{"compound": "hexagonal CdS", "system": "substitutional Te impurity at the S site, in the growth that favours it most, with chemical potentials relative to the elements of 0 eV for Te and -0.54 eV for S", "method": "r2SCAN+rVV10 with HSE06 band edges", "remark": "not checked against measurements", "E_f(q = +2, EF = E_VBM) [eV]": 0.43, "E_f(q = 0, EF = E_VBM) [eV]": 0.25, "ΔHf (EF = E_VBM + Eg/2) [eV]": 0.25}
{"compound": "grain boundary diffusion of Co along the Σ5 (310)[001] symmetric tilt grain boundary in fcc Ir", "method": "r²SCAN", "remark": "this method missed its lab check", "ΔE_sub of Co relative to the most stable Co state there [eV]": 0.00, "E(Co interstitial or interstitialcy) − E(most stable Co state there) [eV]": 0.64}
{"compound": "fluorine substituting for oxygen in amorphous gallium zinc oxide with Ga:Zn = 1:1", "system": "at an O site originally bonded to Ga at 1.85 Å, Ga at 1.89 Å, Zn at 1.97 Å, Fermi level at the conduction band minimum, against ½F2 and ½O2", "method": "HISS", "remark": "a learned potential made the glass; not checked against measurements; one site in one model; includes a lasting rearrangement of the glass", "energy of formation for charge state -1 [eV]": -0.10}
{"compound": "Si–Ge bond scission in aqueous SiH(GeH3)2-GeH3, a molecular model of SiGe, by H2O with the aid of NH3", "system": "3 further explicit waters, etchant at 1 mol/L, direct path with no adduct", "method": "ωB97M-V/SMD//B3LYP-D4", "remark": "this method missed its lab check", "reactant complex (RC) electronic energy relative to infinitely separated reactants [kJ mol⁻¹]": -30.3, "electronic energy of the first transition state relative to the separated reactants (Si-O forms, Si-Ge breaks and H transfer) [kJ/mol]": 33.9, "relative electronic energy of the bond-cleaved intermediate with a new group on the central atom (separated reactants as zero) [kJ mol⁻¹]": -5.3, "electronic energy change from the isolated reactants to transition state 2 (hydrogen transfer) [kJ mol⁻¹]": 23.2, "electronic energy ΔE of the product complex referenced to the free reactants [kJ mol⁻¹]": -71.5}
{"compound": "2×1 reconstruction of clean Si0.5Ge0.5(001)", "system": "band of the symmetric Si-H stretch of SiH2 bonded to two Si (one mode per cell) at the reacting site after the step Si2H6(g) → Si2H5* + H* (at the two atoms of one dimer (bare Si and bare Si)), 2.5 nm² cell", "method": "rev-vdW-DF2", "remark": "the product may have lower forms", "harmonic normal-mode frequency [1/cm]": 2106}
{"compound": "the aqueous cleavage of the Si-N bond of SiCl(OH)2-NHSiH3 (a cluster model of nitride with leftover Cl) by HO2⁻ (keeping its O-O bond)", "system": "3 further explicit waters, etchant at 1 mol/L, associative path", "method": "B3LYP-D4/C-PCM", "remark": "this method missed its lab check; ωB97M-V's Si-N barriers are far below those from measured etch rates", "ΔG(lower → upper point) at T = 25 °C using the barrier-determining pair from ωB97M-V [kJ mol⁻¹]": 52.3}
{"compound": "clean C54-TiSi2(001) slab", "system": "surface Ti atom (bonded to 8 Si, and to Cl and Mo of the adsorbate; 0.1 Å above the adsorbate-free surface's top heavy atom) beside reacted MoOCl4 (split into Cl2Mo (on Si and Ti), O (on Si and Ti) and 2 × Cl (on Ti)), coverage 0.64 per nm²", "method": "RPBE ΔSCF on r2SCAN+rVV10 geometries", "remark": "its lab check passed, but had no case like this; the thin slab distorts; the surface is metastable, as it has a lower form; other products may be lower", "Ti 2p3/2 CLS relative to the substrate component [eV]": 0.63}
{"compound": "HF-mediated Zr–O bond scission in the ZrO2 model cluster Zr(OH)2F-OZr(OH)3 in water", "system": "3 further explicit waters, etchant at 1 mol/L, a path on which the metal first binds the new group", "method": "r2SCAN-D4/SMD//B3LYP-D4", "remark": "this method missed its lab check; includes the metal's uptake of water; the metal may hold too few waters; forms with a further bridge, which can be much lower, were left out", "ΔG‡(TS1) vs. separated reactants (Zr–F formation, 25 °C) [kJ mol⁻¹]": -57.2, "ΔG(INT1) at 25 °C relative to separated reactants (scissile bond intact, incoming non-water ligand coordinated to the metal) [kJ mol⁻¹]": -121.8, "free energy of the second transition state (2 hydrogen transfers) with respect to the isolated reactants at 25 °C [kJ mol⁻¹]": -77.3, "ΔG(IM2) relative to isolated reactants (bond unbroken, new metal-bound group other than H₂O, T = 25 °C) [kJ mol⁻¹]": -122.4, "Gibbs energy ΔG of the Zr–O bond-breaking transition state TS3 at 25 °C referenced to infinitely separated reactants [kJ mol⁻¹]": -78.6}
{"compound": "La_i in amorphous La2Si2O7", "system": "charge +3, mean over cells", "method": "DD-PBE0 on r2SCAN geometries", "remark": "not checked against measurements; a learned potential made the glass", "migration energy barrier to a distance of 10 Å, referenced to the lowest site [eV]": 4.22}
{"compound": "TaN(001)/a-HfO2/TaN(001) stack with 4.8 extra O atoms per nm²", "system": "Ta atom (bonded to 5 N at 2.21 to 2.26 Å and 1 Ta at 2.87 Å; 3.0 Å from the defect's centre; 2.1 Å into the electrode from the electrode's outer plane) at O on N's site (0.9 Å outside the electrode's outer plane) in a stack", "method": "PBEsol ΔSCF on r2SCAN geometries", "remark": "atoms' shifts narrowly missed their lab check; one small model of the interface; the stack has a lower, rebuilt form", "Ta 4f XPS binding energy difference (solid vs. Fermi level minus gas-phase TaF5 vs. vacuum level) [eV]": -11.67, "Ta 4f BE shift vs. the mean BE inside the defect-free electrode [eV]": -0.28, "initial-state component of the Ta 4f binding-energy shift, referenced to the average peak position inside the electrode in the defect-free structure [eV]": -0.33, "screening contribution to the Ta 4f binding-energy shift, referenced to the average inside the electrode of the defect-free stack [eV]": 0.05}
{"compound": "NbAl3", "space_group": "I4/mmm", "system": "Ag diffusion by exchange with a vacancy, on Al's site, paired with a vacancy of Al", "method": "RPBE on r2SCAN geometries", "remark": "not checked against measurements; activation energies built on it missed their lab check", "Em in the (001) plane [eV]": 1.34, "upper bound on the barrier to 3D long-range migration, Em [eV]": 1.52, "maximum saddle-point energy of the dopant-moving jumps, with the lowest dopant–vacancy pair as zero [eV]": 1.34}
{"compound": "dissociation of adsorbed O3 into adsorbed O2 and O on the Ru(0001) surface precovered with 1.9 MeCp ligands per nm²", "system": "1.59 nm² cell", "method": "rev-vdW-DF2", "remark": "this method missed its lab check on clean surfaces' barriers; an adsorbed state may be short-lived; no saddle, as the path falls straight to the products; a reactant or product has no intact minimum", "peak energy of the proposed pathway relative to the adsorbed products at infinite separation [eV]": 2.77}
{"compound": "amorphous In-Ga-Zn oxide (In:Ga:Zn = 1:1:2)", "system": "Zn atom (bonded to 4 O; 3.40 Å from the defect) at an O vacancy with one H 2.1 Å away (charge -1; as H on metal; the missing O was bonded to 1 Ga and 3 Zn; the metals nearest to the vacant site are Ga at 1.5 Å, Zn at 1.7 Å, Zn at 1.8 Å, Zn at 2.0 Å and Zn at 3.3 Å)", "method": "r²SCAN", "remark": "not checked against measurements; a learned potential made the glass; it may ionize in a larger cell; metals trap two of the electrons, and in HSE06 such forms are almost never as stable as charge +1; without the cell's charged background, about 0.2 eV higher per unit of positive charge; with the core hole its sign may differ", "Zn 1s XPS binding energy shift (initial-state approximation) referenced to the mean of all Zn sites in the defect-free film [eV]": 0.07, "initial-state Zn 1s core-level binding energy shift relative to the same atom in the defect-free structure [eV]": 0.12}
{"compound": "vacancy-compensated Mg-doped wurtzite AlN (Mg on 6.25% of cation sites, vacancies on 2.08% of N sites)", "system": "stress-free, one quasi-random Al45Mg3N47 cell, lowest unconstrained path found for polarization reversal in 48 formula units", "method": "PBEsol", "remark": "not checked against measurements", "ΔEsw (switching barrier) [meV per formula unit]": 78.7}
{"compound": "gas-phase ligand exchange via proton transfer IrCl3 + (CH3)3CNH2 → Ir((CH3)3CNH)Cl2 + HCl", "method": "PBE0-D3(BJ)//ωB97X-D3(BJ)", "remark": "the same calculation in ωB97M-V missed its lab check on activation energies; strong spin-orbit coupling is left out", "activation enthalpy at 298 K relative to the separated reactants on the singlet surface [kJ mol⁻¹]": -5.7}
{"compound": "the reaction Al(EtCp)I* → Al(EtCp)* + I* on Al-terminated NiAl(100)", "method": "harmonic transition-state theory on optB88-vdW//rev-vdW-DF2", "remark": "the same calculation in rev-vdW-DF2 missed its lab check on barriers; an adsorbate's ring lies on the surface, and has nearly left its metal; close to its periodic image, so may depend on the cell's size", "log10 of the rate constant of the forward reaction in s⁻¹ at 200 °C": 10.9, "log10 of the rate constant of the forward reaction in s⁻¹ at 300 °C": 11.3, "log10 of the rate constant of the forward reaction in s⁻¹ at 400 °C": 11.5, "log10 of the reverse rate coefficient in s⁻¹ per surface site at 300 °C, for unit coverages of the reacting species": 8.4}
{"compound": "ZnInGaO4", "space_group": "R3m", "system": "V_O, ordered model, (1 Ga + 3 Zn)-coordinated O site, neutral, averaged over directions", "method": "HSE06 (partly with r2SCAN force constants) + T-matrix and Boltzmann transport", "remark": "the same calculation in r2SCAN missed its lab check; the real, disordered material conducts heat much less well; a lower structure may have been missed; this charge state may not be the stable one", "defect concentration for a 10% reduction in lattice thermal conductivity at 300 K [per cm³]": 3.7e+19, "defect concentration for a 50% reduction in lattice thermal conductivity at 300 K [per cm³]": 8.8e+20}
{"compound": "reaction Zr(CH3O)(MeCp)* → Zr(CH3O)* + (MeCp)* on Al-terminated D023-ZrAl3(110)", "method": "RPBE//rev-vdW-DF2", "remark": "DFT didn't follow the whole path; the saddle is mainly another motion than the bond's breaking", "ETS − EIS, with the adsorbed reactant as initial state [eV]": 1.65}
{"compound": "reaction Al(C2H5)3* → Al(C2H5)2* + C2H5* on Al-terminated γ-TiAl(110) precovered with 17.5 F per nm²", "system": "1.37 nm² cell", "method": "harmonic transition-state theory on rev-vdW-DF2", "remark": "this method missed its lab check on clean surfaces' barriers; the layer has a lower arrangement that the search missed; the barrier may be too high, as the path starts above the reactants' lowest state; the surface itself rearranges; the search may have missed a lower arrangement of the layer; may include a further rebuilding of the surface; any barrier to entering the layer is left out; may be too fast, as any rise to the separated fragments isn't counted", "log10 of the reactive sticking probability at 300 °C, assuming no blocking by the layer": -4.4}
{"compound": "α-Al2O3", "space_group": "R-3c", "system": "substitutional Hf impurity at the Al site next to a substitutional Hf impurity at the Al site, charge -1, spin 1/2, about Ci symmetry, nucleus: Al with 6 O at 1.83 to 1.99 Å, 3.23 Å from the atom with the most spin, mean of 2 alike", "method": "PBEsol on HSE06 geometries", "²⁷Al quadrupolar coupling constant [MHz]": -3.98, "N↑ − N↓ in the atom's Voronoi cell [electrons]": 0.008}
{"compound": "N(SiH3)3 on a clean Cu(100) surface", "system": "coverage 0.99 per nm², intact", "method": "r2SCAN+rVV10", "remark": "at best metastable, as a reacted form is lower in r2SCAN+rVV10", "minimum Si-Cu distance between adsorbate Si and surface Cu [Å]": 2.35, "minimum H-Cu distance between adsorbate H and surface Cu [Å]": 1.60, "largest change in silicon-hydrogen bond length on adsorption [Å]": 0.212}
{"compound": "CF adsorbed on Si(111), with one H on each top Si atom", "system": "coverage 0.87 per nm², reacted: CHF (with H from the surface, on Si)", "method": "rev-vdW-DF2//r2SCAN+rVV10", "remark": "not checked against measurements", "reactive adsorption energy relative to the gas-phase molecule (negative = exothermic) [eV]": -3.28}
{"compound": "the reaction IrCl(CO)3* → IrCl(CO)2* + CO* on Al/Ir-terminated IrAl(110) precovered with 15.6 Ir per nm²", "system": "1.02 nm² cell", "method": "rev-vdW-DF2", "remark": "this method missed its lab check on clean surfaces' barriers; it may split as it lands; the barrier may be far too high, as the path may not begin at the reactant's lowest pose", "ETS − EIS, with the adsorbed reactant as initial state [eV]": 0.63}
{"compound": "non-crystalline HfO2 carrying OH at 6.7 nm⁻²", "system": "recoil ejection of Hf from the surface, kick along the outward normal to the Hf atom, which has 7 Hf-O bonds to the surface and lies 4.27 Å below the highest atom, 1.19 nm² cell at 0 K, one trajectory after a recoil of 27.55 eV, the departing fragment being the kicked atoms with any ligands that hung on them, less any that have broken away", "method": "r2SCAN molecular dynamics", "remark": "a learned potential made the glass", "largest surface-ward force on the departing fragment [eV/Å]": 9.76, "rise of the departing fragment at the greatest force [Å]": 3.72}